First-principles data

ωB97M-V without VV10//ωB97X-D3(BJ) predicts that gaseous SnCl2(OMe2) (name: dichloro(dimethyl ether)tin) has an electric dipole moment of 4.99 D.
r2SCAN gives Rhᵢ in Rh₂Si (No. 62) (remark: not checked against measurements) a ΔVm along a of -0.2 Å3, a Vineyard attempt frequency along a of 14 THz and a magnitude of the imaginary frequency at the saddle point for migration along a of 1.1 THz.
r2SCAN molecular dynamics gives one impact of a neutral 25 eV Ar atom on pristine Si₀.₅Ge₀.₅(100) in the p(2×2) asymmetric-dimer configuration (incident along the normal, aimed at a point 0.1 Å from the highest Si atom, on a line that passes 0.10 Å from Si 0.9 Å below the top and 1.97 Å from Ge 3.1 Å below the top, slab at 0 K, depths below the host's highest atom, negative above it) (remark: one trajectory, not a mean) a depth of the impinging particle after 46.7 fs of simulation time of -0.08 angstrom, a depth of the impinging particle after 70 fs of simulation time of -0.17 angstrom, a depth of the impinging particle after 113.6 fs of simulation time of -0.71 angstrom, a depth of the impinging particle after 155.6 fs of simulation time of -1.48 angstrom, a depth of the impinging particle after 197.6 fs of simulation time of -2.56 angstrom and a depth of the impinging particle after 233.6 fs of simulation time of -3.60 angstrom.
transition-state theory on rev-vdW-DF2//r2SCAN+rVV10 gives the reaction [C11H19O2]* + HfCl4 → Cl* + [C11H19O2]HfCl3* at a full inhibitor layer of 2,2,6,6-tetramethyl-3,5-heptanedione (enol) (bound by Hthd + OH* → C11H19O2* + H2O; 1.7 per nm²) on amorphous HfO2 with 6.7 OH per nm² (1.19 nm² cell, gas at 10 Pa) (remark: not checked against measurements; an unconfirmed saddle; in the adsorbed product the ligand only bridges to the surface; one patch of a glass that a learned potential made; the product can fall back, so it assumes a further step that takes 1 s; with estimated vibrations) a log10(r_net / s⁻¹) per site at 150 °C, competing reactions neglected of -6.8, a log10(r_net / s⁻¹) per site at 250 °C, competing reactions neglected of -8.1 and a log10(r_net / s⁻¹) per site at 350 °C, competing reactions neglected of -8.9.